Calculated properties

amorphous indium gallium zinc oxide with an atomic ratio of In:Ga:Zn = 5:1:6, O atom (bonded to 1 In, 1 Ga and 2 Zn at 1.83 to 2.24 Å), defect-free, quenched sample 1; LAK on r2SCAN geometries (remark: such values missed their lab check; a learned potential made the glass); quadrupole coupling C_Q of ¹⁷O -1.97 MHz
a shorted capacitor of tetragonal (P4mm) PbTiO3 (001) between V(001) electrodes, 16 cation planes thick, ending in TiO2 below and PbO above, bcc V strained to fit the film, abrupt single-domain model, polarized away from the top interface, at the interface that the polarization points away from; r2SCAN+rVV10 (remark: not checked against measurements; the electrode is strained by up to 7.9%); areal density of contacts from the film's O to the electrode's V 6.6 per nm²; shortest length of contacts from the film's O to the electrode's V 1.75 Å; mean length of contacts from the film's O to the electrode's V 1.75 Å; areal density of contacts from the film's Pb to the electrode's V 33.2 per nm²; shortest length of contacts from the film's Pb to the electrode's V 2.79 Å; mean length of contacts from the film's Pb to the electrode's V 3.38 Å
polar orthorhombic (Pca21) HfO2 with Ce on 18.8% of the cation sites, stress-free, one quasi-random Hf26Ce6O64 cell, single domain, axis 1 the long one and 3 along the polarization as counted from fluorite; r2SCAN+rVV10 (remark: not checked against measurements); elastic constant C11 361 GPa; elastic constant C22 396 GPa; elastic constant C33 384 GPa; elastic constant C23 142 GPa; elastic constant C13 123 GPa; elastic constant C12 153 GPa
Co in P63/mmc, O–vacancy complex, ferromagnetic; PBEsol on rescaled RPBE geometries (remark: not checked against measurements); log10 of the vacancies per host atom needed to trap half of the O (100 °C) -17.1; log10 of the vacancies per host atom needed to trap half of the O (400 °C) -9.9; log10 of the vacancies per host atom needed to trap half of the O (800 °C) -6.6
Si(100)-2×1 fully terminated by H–Si–Si–H dimers, reaction Si-H* + SiH4 → Si-SiH3* + H2 (ligand exchange on a hydrogen-ended surface), 1.18 nm² cell; r2SCAN+rVV10 (remark: not checked against measurements); activation barrier (from the adsorbed state) 2.48 eV; transition-state energy (relative to the separated reactants) 2.29 eV; reverse barrier (from the adsorbed products) 2.47 eV; overall barrier (largest rise from any state to a later one, desorption included) 2.48 eV
amorphous indium gallium zinc oxide with an atomic ratio of In:Ga:Zn = 3:1:2, O atom (bonded to 3 In and 1 Ga; 3.18 Å from the defect) at an O vacancy holding one H (charge -1; as H on metal; the missing O was bonded to 1 In, 1 Ga and 2 Zn; nearest metals Zn at 1.9 Å, Ga at 1.9 Å, Zn at 2.4 Å, In at 3.2 Å and Ga at 3.4 Å); LAK on r2SCAN geometries (remark: such values missed their lab check; a learned potential made the glass; it may ionize in a larger cell; metals trap two of the electrons, and in HSE06 such forms are almost never as stable as charge +1); quadrupole coupling C_Q of ¹⁷O -3.68 MHz
Cp-covered Co/Si-terminated CoSi(100), 1.56 nm² cell; rev-vdW-DF2 (remark: lies above a mixture of thinner and denser layers in rev-vdW-DF2); work function (3.2 per nm²) 4.23 eV; mean Bader charge per adsorbate (3.2 per nm²) -0.61 e
amorphous Ta2O5, reaction Ta-O + NH3 → Ta-NH2 + H-O of one molecule with one Ta-O bond, at one 1.92 Å bond picked for a low product, with the attacked Ta bonded to 5 O, and the leaving O to 2 Ta at an angle of 153° to the bond, in the product; r2SCAN+rVV10 (remark: a learned potential made the glass; other bonds change too; the attacked bond doesn't fully break); distance from the attacked Ta to the leaving O 2.17 Å; distance from the attacked Ta to the molecule's N 2.32 Å; distance from the molecule's N to the transferred H 2.59 Å; distance from the leaving O to the transferred H 1.01 Å
excess Ca atom in non-crystalline Si3N4, charge 0, mean over cells' lowest sites; PBEsol on r2SCAN geometries (remark: not checked against measurements; a learned potential made the glass; the guest binds to a flaw of the glass in some cells); solution energy (against bulk Ca) -2.02 eV; solution energy (against a free Ca atom) -4.12 eV
pair of neutral Na and V atoms in vacuum, lowest electronic state found, head-on collision, by centre-of-mass energy; scalar-relativistic LDA (remark: not checked against measurements); distance of closest approach (at 1000 eV) 0.4101 Å; distance of closest approach (at 3000 eV) 0.2573 Å
polar orthorhombic (space group No. 29) ZrO2 co-substituted with Al (6.25% of cation sites) and Ga (6.25% of cation sites) plus compensating O-site vacancies (3.12% of O sites), stress-free, one quasi-random Zr28Al2Ga2O62 cell, lowest unconstrained path found for polarization reversal in 32 formula units; DFT-LDA (remark: not checked against measurements; the polar phase is strongly distorted; the saddle is unconfirmed); switching barrier 48.6 meV per formula unit
Cu2O(100) with a bridging OH density of 5.6 nm⁻², as a model of the native oxide on Cu, bis(ethylcyclopentadienyl)ruthenium adsorbed, 1.43 nm² cell, gas at 10 Pa; transition-state theory on r2SCAN+rVV10 (remark: not checked against measurements); log10 of the equilibrium fractional coverage by the intact molecule, ignoring reactions (250 °C) -3.8
gas-phase reaction Mo(NEt2)5 → MoH(NEt2)4 + EtN=CHMe; transition-state theory on ωB97M(2)//PBE0-D3(BJ) (remark: not checked against measurements); log10 of the high-pressure rate constant in s⁻¹ (200 °C) -5.0; log10 of the high-pressure rate constant in s⁻¹ (300 °C) -1.8; log10 of the high-pressure rate constant in s⁻¹ (400 °C) 0.5
F_O in the TiN(001)–m-ZrO2(010)–TiN(001) capacitor stack, 9.8 Å from the electrode's outer plane at interface 1, in the monoclinic ZrO2, at a site bonded to 3 Zr, 9.2×10¹³ per cm²; LAK (remark: one site in one model; includes a wider rearrangement of the stack; not checked against measurements); formation energy at the electrode's Fermi level (against F2 molecules and O2 molecules) 0.46 eV
single Co interstitial in borosilicate glass containing four B per 15 Si atoms, charge +2, Fermi level at mid-gap, mean over cells' lowest sites; PBEsol on r2SCAN geometries (remark: not checked against measurements; the glass is a bond-switching model); solution energy (against bulk Co) 5.23 eV; solution energy (against a free Co atom) -0.59 eV
clean W(110) vs. amorphous SiO2 with 4.1 OH/nm², initial uptake of tetrakis(ethylmethylamido)hafnium after the inhibitor acetic acid (100 Pa; a full layer wherever it stays), precursor at 10 Pa; transition-state theory on rev-vdW-DF2//r2SCAN+rVV10 (no better than guessing on published processes) (remark: this method missed its lab check on sticking probabilities; first steps on ideal surfaces, not a film's selectivity; one patch of a glass that a learned potential made; the slab has a lower form; this approach missed its lab check on selectivity; uptake on SiO2 is rough; uptake on W(110) is rough); log10 of the uptake rate on W(110) over that on SiO2 (150 °C) -41.4
amorphous SiO2 with 4.1 OH per nm², band of the skeletal bend at Si bonded to C and three O (the higher in wavenumber of 2 such; one mode per cell) at the reacting site after the step O-H* + SiPh(OMe)3 → O-SiPh(OMe)2* + MeOH, 1.5 nm² cell; GGA-PBEsol (remark: such values missed their lab check in r2SCAN+rVV10; one small patch, and a learned potential made the glass; the product may have lower forms; less sure, as it couples to atoms that were held); harmonic wavenumber 744 cm-1
bare TiN(100), reaction Mo(MeCp)(CO)2(NO) → O* + C8H7MoNO2* (Mo(MeCp)(CO)2(NO) = dicarbonyl(methylcyclopentadienyl)(nitrosyl)molybdenum) at a full inhibitor layer of bis(dimethylamino)dimethylsilane (bound by SiMe2(NMe2)2 → SiC4H12N* + C2H6N*; 1.1 per nm²), 1.78 nm² cell; optB88-vdW//r2SCAN+rVV10 (remark: not checked against measurements; its electronic state is in doubt; the top may be a constrained point on the way into the layer); transition-state energy (relative to the separated reactants) -0.27 eV; shift of the transition-state energy by the inhibitor (inhibited less uninhibited surface, each at its best site) 1.84 eV
gaseous RhCl2, name: rhodium dichloride; B2GP-PLYP-D3(BJ)//ωB97X-D3(BJ) (remark: not checked against measurements; a ground state's spin is unsure); adiabatic ionization energy 9.91 eV
interstitial H in amorphous In-Ga-Zn oxide (In:Ga:Zn = 2:1:1), 171-atom sample no. 5; HSE06 hybrid DFT (remark: a learned potential made the glass; the activation energy is too high, to judge by measurements); long-range migration barrier from the deepest site (charge +1) 1.66 eV
amorphous In-Zn-O with In:Zn = 1:1, O atom (neighbours Zn at 1.95 Å (which has 5 O), Zn at 2.02 Å (4 O), In at 2.16 Å (4 O), In at 2.17 Å (5 O)), defect-free, quenched sample 2, 1 eV broadening, energy scale calibrated to ZnO's measured peak; r2SCAN with half a core hole (remark: not checked against measurements; a learned potential made the glass); peak cross-section of the O K-edge absorption (1st of 3 peaks) 0.80 Mb; peak cross-section of the O K-edge absorption (2nd of 3 peaks) 1.23 Mb; peak cross-section of the O K-edge absorption (3rd of 3 peaks) 0.50 Mb
CsCl-type RuAl(110) / C (7.9 atoms/nm²) / CsCl-type RuAl(110) stack, listed from the bottom up, close-packed rows parallel; PBEsol + Landauer transport (remark: the same calculation in r2SCAN missed its lab check on sharp joins of pure metals; an idealized interface; a lower structure may exist); specific resistance 1.63 fΩ m²; mean electron reflection probability 69.0 %; Landauer conductance per area 0.4229 ×10¹⁵ S/m²
rutile GeO2, H_{i}–Ga_{Ge} pair, charge 0, C1 symmetry, local vibrational mode: the 2nd highest of 3, a bend or wag of H across its bond to O; PBEsol at r2SCAN's lattice; harmonic wavenumber 1246 cm-1
the reaction CO* → C* + O* on Rh(111); RPBE//rev-vdW-DF2; activation barrier from the adsorbed reactant 3.04 eV; energy of the transition state relative to the gas-phase reactant 1.46 eV